Calculated properties

compound & case & functional & remark & result \\
\hline
bcc Ta(110)/fcc Rh(111) interface & listed bottom to top, common cell with 9:11 surface unit cells, peak strain 0.3%, successive crystals' close-packed directions rotated 5° & RPBE & the same calculation in r2SCAN missed its lab check; an idealized interface & work of adhesion (between the lower Ta and the upper Rh) 4.77 J/m² \\
polar orthorhombic HfO2 (space group 29) with cation-site Ba at 3.12% and compensating O vacancies on 1.56% of the O sublattice & coherent with the (111) plane of the polar phase at -2% biaxial strain, in its own most stable orientation, one SQS supercell (Hf31BaO63) & HSE06 on r²SCAN+rVV10 geometries & not checked against measurements & computed band gap (counting any defect levels) 5.53 eV \\
low-density a-InGaZnO4 model with ρ = 5.24 g·cm⁻³ & In atom (bonded to 6 O; 3.99 Å from the defect) at an O vacancy (charge 0; the missing O was bonded to 1 Ga and 2 Zn; nearest metals Ga at 1.6 Å, Zn at 1.7 Å, Zn at 2.1 Å, Zn at 2.9 Å and Ga at 3.0 Å) & LAK on r²SCAN geometries & such values missed their lab check, which had only other elements; a learned potential made the glass; includes a lasting rearrangement of the glass & quadrupole coupling C_Q of ¹¹⁵In 310 MHz \\
2H-WSe2 & N-N pair (N(Se)–N(Se)), 2H polytype, at the measured lattice, charge 0, atom: Se with 3 W at 2.54 to 2.58 Å and 2 N at 3.21 to 3.22 Å, 3.2 Å from the defect & DFT-r2SCAN & - & Bader charge of Se (ground state) -0.56 e; change in the Bader charge of Se (from the perfect crystal) -0.01 e \\